Computed values

AgIn5La6 [Cmmm], (010) slab, 8.2 Å thick layer
functional: DFT-r2SCAN
density of states within about 0.2 eV of the Fermi level: 1.017 states/eV per atom

Mg2YPd4Al [R-3m], (11-20) surface, 11.3 Å film
functional: optB88-vdW
density of states within about 0.2 eV of the Fermi level: 0.471 states/eV per atom

TiRh3 [Pm-3m], (111) surface, 13.2 Å film
functional: optB88-vdW
density of states within about 0.2 eV of the Fermi level: 1.018 states/eV per atom

Al2CaZn4 [I4/mmm], (101) slab, 4.1 Å thick layer
functional: DFT-PBEsol
density of states within about 0.2 eV of the Fermi level: 0.551 states/eV per atom

CaMgAuIn [Cmc21], (010) surface, 10.4 Å film
functional: DFT-r2SCAN
density of states within about 0.2 eV of the Fermi level: 0.490 states/eV per atom

Ta2Al [I4/mcm], (101) surface, 13.9 Å film
functional: DFT-r2SCAN
density of states within about 0.2 eV of the Fermi level: 0.738 states/eV per atom

CCr3N [Cmcm], (110) slab, 7.9 Å thick layer
functional: HISS
density of states within about 0.2 eV of the Fermi level: 0.338 states/eV per atom

AuLa5Sn2 [Pbam], (100) slab, 12.1 Å thick layer
functional: DFT-PBEsol
density of states within about 0.2 eV of the Fermi level: 1.153 states/eV per atom

Ca2Pd2Bi, (100) film, about 8 Å thick (on the ordered crystal's own axes)
functional: MS1
remark: doubtful
density of states within about 0.2 eV of the Fermi level: 0.366 states/eV per atom

HfMgSc2 [P4/mmm], (110) slab, 9.0 Å thick layer
functional: MGGAC
density of states within about 0.2 eV of the Fermi level: 0.856 states/eV per atom

RuTa8 [I4/mmm]
functional: DFT-PBEsol
density of states within about 0.2 eV of the Fermi level: 0.993 states/eV per atom

Ni4Zn, slab cut parallel to the (110) plane, parent-cubic {210} orientation, thickness of about 12 Å, with replacement of the outermost nickel by cobalt
functional: DFT-r2SCAN
density of states within about 0.2 eV of the Fermi level: 0.938 states/eV per atom
spin polarisation near the Fermi level: -64.17 %
largest spin moment on one atom: 2.027 μB

PdNi2Ge2 [Pm], (010) surface, 12.9 Å film
functional: r2SCAN+rVV10
density of states within about 0.2 eV of the Fermi level: 0.464 states/eV per atom

ordered Ba0.5Sr0.5Al [Cmcm]
functional: MS1
density of states within about 0.2 eV of the Fermi level: 0.468 states/eV per atom

AlLaZn3 [I4mm], (100) slab, 4.3 Å thick layer
functional: DFT-PBEsol
density of states within about 0.2 eV of the Fermi level: 0.888 states/eV per atom

β-niobium subcarbide, (11-20) slab, 8.1 Å thick layer
functional: GAM
density of states within about 0.2 eV of the Fermi level: 0.786 states/eV per atom

TiRhSi [Pnma], (100) surface, 6.2 Å film
functional: DFT-HSE06
density of states within about 0.2 eV of the Fermi level: 0.385 states/eV per atom

Al2LuNi [Cmcm], (001) slab, 16.9 Å thick layer
functional: DFT-PBEsol
density of states within about 0.2 eV of the Fermi level: 0.575 states/eV per atom

Ag3Al [C2/c]
functional: DFT-PBEsol
density of states within about 0.2 eV of the Fermi level: 0.270 states/eV per atom

AuSb2Sn4 [C2/m]
functional: vdW-DF
density of states within about 0.2 eV of the Fermi level: 0.393 states/eV per atom

Ag2CuSnSe4 [I-42m], (100) surface, 5.7 Å film
functional: DFT-HSE06
density of states within about 0.2 eV of the Fermi level: 0.271 states/eV per atom

AgAl2Cu2 [P4/mbm], (101) slab, 10.3 Å thick layer
functional: DFT-HSE06
density of states within about 0.2 eV of the Fermi level: 0.261 states/eV per atom

YScRuAg [P4mm], (110) surface, 9.3 Å film
functional: HSE12s+SOC
remark: doubtful
density of states within about 0.2 eV of the Fermi level: 0.631 states/eV per atom

AgAu3Sc2 [P4mm]
functional: SCAN+rVV10
density of states within about 0.2 eV of the Fermi level: 0.335 states/eV per atom

Au2Zn4Zr3 [C2/m]
functional: DFT-r2SCAN
density of states within about 0.2 eV of the Fermi level: 0.629 states/eV per atom

ordered Ta0.25Nb0.75O2 [Immm], (001) slab, 7.0 Å thick layer
functional: optPBE-vdW
remark: doubtful: the cell may not be fully relaxed
density of states within about 0.2 eV of the Fermi level: 0.620 states/eV per atom

MgRh2Bi4 [R-3m]
functional: DFT-HSE06
density of states within about 0.2 eV of the Fermi level: 0.413 states/eV per atom

lithium hexachloroiridate(IV) [R-3]
functional: r2SCAN+rVV10
density of states within about 0.2 eV of the Fermi level: 0.471 states/eV per atom
spin polarisation near the Fermi level: -83.87 %
largest spin moment on one atom: 0.557 μB

Hf2Se10V2Zr [C2/m], two-dimensional crystal, 2-layer-thick film
functional: r2SCAN+rVV10
density of states within about 0.2 eV of the Fermi level: 0.290 states/eV per atom
largest spin moment on one atom: 1.464 μB

AuCu [Pm-3m]
functional: WC
density of states within about 0.2 eV of the Fermi level: 0.306 states/eV per atom
mean Fermi velocity: 10.77 10⁵ m/s

Ag5Cu, slab cut parallel to the (010) plane, ~8 Å thick ({11-20} of the parent hexagonal lattice)
functional: DFT-PBEsol
density of states within about 0.2 eV of the Fermi level: 0.290 states/eV per atom

Co2Ge2La2N [C2/m], (010) slab, 3.9 Å thick layer
functional: DFT-PBEsol
density of states within about 0.2 eV of the Fermi level: 0.736 states/eV per atom